Computed values

The fluorine–aluminum complex ($\mathrm{F_{i}}$–$\mathrm{Al_{Hf}}$) in monoclinic hafnium dioxide (charge -1, spin 1/2, about C1 symmetry, nucleus: Hf with 7 O at 2.08 to 2.28 Å and 1 F at 2.12 Å, 2.19 Å from the atom with the most spin) was studied in HSE (remark: this charge is never the stable one; the isotropic part lacks core polarization), where its isotropic ¹⁷⁷Hf hyperfine coupling a equals -22.6 MHz and its axial ¹⁷⁷Hf hyperfine coupling b (A∥ = a + 2b) equals -0.94 MHz.